Computed values

gaseous IrBr2, name: iridium dibromide by binary-encounter-Bethe (BEB) theory on Hartree-Fock orbitals with an ωB97M-V threshold (remark: not checked against measurements; Hartree-Fock's electronic state may differ from DFT's) -> electron-impact TICS at 70 eV 12.4 Å², electron-impact TICS at 100 eV 11.8 Å², electron-impact TICS at 200 eV 9.18 Å², electron-impact TICS at 500 eV 5.32 Å², electron-impact TICS at 1000 eV 3.21 Å²
gaseous Rh(SiH3)(CO)3, name: tricarbonyl(silyl)rhodium by binary-encounter-Bethe (BEB) theory on Hartree-Fock orbitals with an ωB97M-V threshold (remark: not checked against measurements; Hartree-Fock's electronic state may differ from DFT's) -> electron-impact TICS at 70 eV 16.5 Å², electron-impact TICS at 100 eV 16.5 Å², electron-impact TICS at 200 eV 13.8 Å², electron-impact TICS at 500 eV 8.42 Å², electron-impact TICS at 1000 eV 5.20 Å²
gaseous ZnH(hmds), name: (bis(trimethylsilyl)amido)hydridozinc by binary-encounter-Bethe (BEB) theory on Hartree-Fock orbitals with an ωB97M-V threshold (remark: not checked against measurements) -> electron-impact TICS at 70 eV 28.2 Å², electron-impact TICS at 100 eV 27.4 Å², electron-impact TICS at 200 eV 21.7 Å², electron-impact TICS at 500 eV 12.9 Å², electron-impact TICS at 1000 eV 7.89 Å²
gaseous GaS, name: gallium monosulfide by binary-encounter-Bethe (BEB) theory on Hartree-Fock orbitals with an ωB97M-V threshold (remark: not checked against measurements) -> electron-impact TICS at 70 eV 7.44 Å², electron-impact TICS at 100 eV 6.90 Å², electron-impact TICS at 200 eV 5.24 Å², electron-impact TICS at 500 eV 3.10 Å², electron-impact TICS at 1000 eV 1.93 Å²
gaseous Cu(O2CH), name: (formato)copper by binary-encounter-Bethe (BEB) theory on Hartree-Fock orbitals with an ωB97M-V threshold (remark: not checked against measurements; its ionization threshold is unsure; Hartree-Fock's electronic state may differ from DFT's) -> electron-impact TICS at 70 eV 7.49 Å², electron-impact TICS at 100 eV 7.89 Å², electron-impact TICS at 200 eV 7.27 Å², electron-impact TICS at 500 eV 4.96 Å², electron-impact TICS at 1000 eV 3.23 Å²
gaseous Sc(SiH3)3, name: tris(silyl)scandium by binary-encounter-Bethe (BEB) theory on Hartree-Fock orbitals with an ωB97M-V threshold (remark: not checked against measurements; Hartree-Fock's electronic state may differ from DFT's) -> electron-impact TICS at 70 eV 18.1 Å², electron-impact TICS at 100 eV 16.6 Å², electron-impact TICS at 200 eV 12.2 Å², electron-impact TICS at 500 eV 6.74 Å², electron-impact TICS at 1000 eV 3.99 Å²
gaseous CCl2BrI, name: bromodichloroiodomethane by binary-encounter-Bethe (BEB) theory on Hartree-Fock orbitals with an ωB97M-V threshold (remark: not checked against measurements) -> electron-impact TICS at 70 eV 16.3 Å², electron-impact TICS at 100 eV 15.4 Å², electron-impact TICS at 200 eV 11.7 Å², electron-impact TICS at 500 eV 6.62 Å², electron-impact TICS at 1000 eV 3.95 Å²
gaseous AlMe2Br, name: bromodimethylaluminium by binary-encounter-Bethe (BEB) theory on Hartree-Fock orbitals with an ωB97M-V threshold (remark: not checked against measurements) -> electron-impact TICS at 70 eV 12.9 Å², electron-impact TICS at 100 eV 12.1 Å², electron-impact TICS at 200 eV 9.22 Å², electron-impact TICS at 500 eV 5.21 Å², electron-impact TICS at 1000 eV 3.11 Å²
gaseous AlCl2(NiPr2), name: dichloro(diisopropylamido)aluminium by binary-encounter-Bethe (BEB) theory on Hartree-Fock orbitals with an ωB97M-V threshold (remark: not checked against measurements) -> electron-impact TICS at 70 eV 25.9 Å², electron-impact TICS at 100 eV 25.2 Å², electron-impact TICS at 200 eV 19.9 Å², electron-impact TICS at 500 eV 11.6 Å², electron-impact TICS at 1000 eV 6.98 Å²
gaseous In(SiMe3)Cl2, name: dichloro(trimethylsilyl)indium by binary-encounter-Bethe (BEB) theory on Hartree-Fock orbitals with an ωB97M-V threshold (remark: not checked against measurements) -> electron-impact TICS at 70 eV 21.3 Å², electron-impact TICS at 100 eV 20.6 Å², electron-impact TICS at 200 eV 16.3 Å², electron-impact TICS at 500 eV 9.55 Å², electron-impact TICS at 1000 eV 5.80 Å²
gaseous InMe2(StBu), name: (tert-butanethiolato)dimethylindium by binary-encounter-Bethe (BEB) theory on Hartree-Fock orbitals with an ωB97M-V threshold (remark: not checked against measurements) -> electron-impact TICS at 70 eV 24.4 Å², electron-impact TICS at 100 eV 23.6 Å², electron-impact TICS at 200 eV 18.6 Å², electron-impact TICS at 500 eV 10.9 Å², electron-impact TICS at 1000 eV 6.65 Å²
gaseous WF2(OH), name: difluoro(hydroxo)tungsten by binary-encounter-Bethe (BEB) theory on Hartree-Fock orbitals with an ωB97M-V threshold (remark: not checked against measurements; Hartree-Fock's electronic state may differ from DFT's; a ground state's spin is unsure) -> electron-impact TICS at 70 eV 7.94 Å², electron-impact TICS at 100 eV 8.22 Å², electron-impact TICS at 200 eV 7.23 Å², electron-impact TICS at 500 eV 4.63 Å², electron-impact TICS at 1000 eV 2.91 Å²
gaseous Pd(PF3)3, name: tris(trifluorophosphine)palladium by binary-encounter-Bethe (BEB) theory on Hartree-Fock orbitals with an ωB97M-V threshold (remark: not checked against measurements; Hartree-Fock's electronic state may differ from DFT's) -> electron-impact TICS at 70 eV 18.3 Å², electron-impact TICS at 100 eV 19.6 Å², electron-impact TICS at 200 eV 17.9 Å², electron-impact TICS at 500 eV 11.8 Å², electron-impact TICS at 1000 eV 7.49 Å²
gaseous InMe3(thf), name: trimethyl(tetrahydrofuran)indium by binary-encounter-Bethe (BEB) theory on Hartree-Fock orbitals with an ωB97M-V threshold (remark: not checked against measurements) -> electron-impact TICS at 70 eV 24.6 Å², electron-impact TICS at 100 eV 24.1 Å², electron-impact TICS at 200 eV 19.4 Å², electron-impact TICS at 500 eV 11.6 Å², electron-impact TICS at 1000 eV 7.09 Å²
gaseous Si(CH2tBu)(OMe)3, name: trimethoxy(neopentyl)silane by binary-encounter-Bethe (BEB) theory on Hartree-Fock orbitals with an ωB97M-V threshold (remark: not checked against measurements) -> electron-impact TICS at 70 eV 27.7 Å², electron-impact TICS at 100 eV 27.5 Å², electron-impact TICS at 200 eV 22.4 Å², electron-impact TICS at 500 eV 13.3 Å², electron-impact TICS at 1000 eV 8.14 Å²
gaseous SnH3, name: tin trihydride by binary-encounter-Bethe (BEB) theory on Hartree-Fock orbitals with an ωB97M-V threshold (remark: not checked against measurements) -> electron-impact TICS at 70 eV 5.56 Å², electron-impact TICS at 100 eV 5.01 Å², electron-impact TICS at 200 eV 3.56 Å², electron-impact TICS at 500 eV 1.91 Å², electron-impact TICS at 1000 eV 1.12 Å²
gaseous MoI2, name: molybdenum diiodide by binary-encounter-Bethe (BEB) theory on Hartree-Fock orbitals with an ωB97M-V threshold (remark: not checked against measurements; Hartree-Fock's electronic state may differ from DFT's) -> electron-impact TICS at 70 eV 15.2 Å², electron-impact TICS at 100 eV 14.0 Å², electron-impact TICS at 200 eV 10.4 Å², electron-impact TICS at 500 eV 5.80 Å², electron-impact TICS at 1000 eV 3.45 Å²
gaseous Pb(OH)3, name: trihydroxolead by binary-encounter-Bethe (BEB) theory on Hartree-Fock orbitals with an ωB97M-V threshold (remark: not checked against measurements; too low, as an outer core shell is left out) -> electron-impact TICS at 70 eV 8.48 Å², electron-impact TICS at 100 eV 8.55 Å², electron-impact TICS at 200 eV 7.16 Å², electron-impact TICS at 500 eV 4.39 Å², electron-impact TICS at 1000 eV 2.70 Å²
gaseous Si(allyl)H3, name: (allyl)silane by binary-encounter-Bethe (BEB) theory on Hartree-Fock orbitals with an ωB97M-V threshold (remark: not checked against measurements) -> electron-impact TICS at 70 eV 11.5 Å², electron-impact TICS at 100 eV 11.0 Å², electron-impact TICS at 200 eV 8.52 Å², electron-impact TICS at 500 eV 4.88 Å², electron-impact TICS at 1000 eV 2.93 Å²
gaseous AlEt3, name: triethylaluminium by binary-encounter-Bethe (BEB) theory on Hartree-Fock orbitals with an ωB97M-V threshold (remark: not checked against measurements) -> electron-impact TICS at 70 eV 20.5 Å², electron-impact TICS at 100 eV 19.7 Å², electron-impact TICS at 200 eV 15.3 Å², electron-impact TICS at 500 eV 8.77 Å², electron-impact TICS at 1000 eV 5.27 Å²
gaseous Ga(MeCp)Me2, name: dimethyl(methylcyclopentadienyl)gallium by binary-encounter-Bethe (BEB) theory on Hartree-Fock orbitals with an ωB97M-V threshold (remark: not checked against measurements) -> electron-impact TICS at 70 eV 22.5 Å², electron-impact TICS at 100 eV 21.9 Å², electron-impact TICS at 200 eV 17.4 Å², electron-impact TICS at 500 eV 10.3 Å², electron-impact TICS at 1000 eV 6.34 Å²
gaseous Zr(OMe)4(NH3), name: amminetetramethoxozirconium by binary-encounter-Bethe (BEB) theory on Hartree-Fock orbitals with an ωB97M-V threshold (remark: not checked against measurements; Hartree-Fock's electronic state may differ from DFT's) -> electron-impact TICS at 70 eV 24.8 Å², electron-impact TICS at 100 eV 24.8 Å², electron-impact TICS at 200 eV 20.5 Å², electron-impact TICS at 500 eV 12.4 Å², electron-impact TICS at 1000 eV 7.61 Å²
gaseous TeCl(NCO), name: chloro(isocyanato)tellurium by binary-encounter-Bethe (BEB) theory on Hartree-Fock orbitals with an ωB97M-V threshold (remark: not checked against measurements) -> electron-impact TICS at 70 eV 11.3 Å², electron-impact TICS at 100 eV 11.0 Å², electron-impact TICS at 200 eV 8.73 Å², electron-impact TICS at 500 eV 5.13 Å², electron-impact TICS at 1000 eV 3.11 Å²
gaseous SiF2(OiPr), name: difluoro(isopropoxo)silicon by binary-encounter-Bethe (BEB) theory on Hartree-Fock orbitals with an ωB97M-V threshold (remark: not checked against measurements) -> electron-impact TICS at 70 eV 12.6 Å², electron-impact TICS at 100 eV 12.8 Å², electron-impact TICS at 200 eV 10.8 Å², electron-impact TICS at 500 eV 6.68 Å², electron-impact TICS at 1000 eV 4.14 Å²
gaseous Si(SiH3)Cl, name: chloro(silyl)silicon by binary-encounter-Bethe (BEB) theory on Hartree-Fock orbitals with an ωB97M-V threshold (remark: not checked against measurements) -> electron-impact TICS at 70 eV 11.2 Å², electron-impact TICS at 100 eV 10.4 Å², electron-impact TICS at 200 eV 7.62 Å², electron-impact TICS at 500 eV 4.22 Å², electron-impact TICS at 1000 eV 2.49 Å²
gaseous 1,3-C4H6, name: 1,3-butadiene by binary-encounter-Bethe (BEB) theory on Hartree-Fock orbitals with an ωB97M-V threshold (remark: not checked against measurements) -> electron-impact TICS at 70 eV 9.44 Å², electron-impact TICS at 100 eV 9.17 Å², electron-impact TICS at 200 eV 7.24 Å², electron-impact TICS at 500 eV 4.22 Å², electron-impact TICS at 1000 eV 2.55 Å²
gaseous VCl3(NHMe), name: trichloro(methylamido)vanadium by binary-encounter-Bethe (BEB) theory on Hartree-Fock orbitals with an ωB97M-V threshold (remark: not checked against measurements; its ionization threshold is unsure; Hartree-Fock's electronic state may differ from DFT's) -> electron-impact TICS at 70 eV 16.7 Å², electron-impact TICS at 100 eV 16.3 Å², electron-impact TICS at 200 eV 13.1 Å², electron-impact TICS at 500 eV 7.71 Å², electron-impact TICS at 1000 eV 4.69 Å²
gaseous WOCl3, name: trichlorooxotungsten by binary-encounter-Bethe (BEB) theory on Hartree-Fock orbitals with an ωB97M-V threshold (remark: not checked against measurements; Hartree-Fock's electronic state may differ from DFT's) -> electron-impact TICS at 70 eV 13.5 Å², electron-impact TICS at 100 eV 13.3 Å², electron-impact TICS at 200 eV 10.7 Å², electron-impact TICS at 500 eV 6.36 Å², electron-impact TICS at 1000 eV 3.87 Å²
gaseous Zr(CH2Ph)Cl3, name: (benzyl)trichlorozirconium by binary-encounter-Bethe (BEB) theory on Hartree-Fock orbitals with an ωB97M-V threshold (remark: not checked against measurements; Hartree-Fock's electronic state may differ from DFT's) -> electron-impact TICS at 70 eV 27.1 Å², electron-impact TICS at 100 eV 26.3 Å², electron-impact TICS at 200 eV 20.7 Å², electron-impact TICS at 500 eV 12.1 Å², electron-impact TICS at 1000 eV 7.31 Å²
gaseous TiCl2Br, name: bromodichlorotitanium by binary-encounter-Bethe (BEB) theory on Hartree-Fock orbitals with an ωB97M-V threshold (remark: not checked against measurements; its ionization threshold is unsure; Hartree-Fock's electronic state may differ from DFT's) -> electron-impact TICS at 70 eV 13.2 Å², electron-impact TICS at 100 eV 12.6 Å², electron-impact TICS at 200 eV 9.77 Å², electron-impact TICS at 500 eV 5.64 Å², electron-impact TICS at 1000 eV 3.40 Å²
gaseous W(CO)5, name: pentacarbonyltungsten by binary-encounter-Bethe (BEB) theory on Hartree-Fock orbitals with an ωB97M-V threshold (remark: not checked against measurements; its ionization threshold is unsure; Hartree-Fock's electronic state may differ from DFT's) -> electron-impact TICS at 70 eV 18.2 Å², electron-impact TICS at 100 eV 18.4 Å², electron-impact TICS at 200 eV 15.5 Å², electron-impact TICS at 500 eV 9.55 Å², electron-impact TICS at 1000 eV 5.92 Å²
gaseous ZrCpH3, name: (cyclopentadienyl)trihydridozirconium by binary-encounter-Bethe (BEB) theory on Hartree-Fock orbitals with an ωB97M-V threshold (remark: not checked against measurements; Hartree-Fock's electronic state may differ from DFT's) -> electron-impact TICS at 70 eV 16.1 Å², electron-impact TICS at 100 eV 15.5 Å², electron-impact TICS at 200 eV 12.2 Å², electron-impact TICS at 500 eV 7.07 Å², electron-impact TICS at 1000 eV 4.28 Å²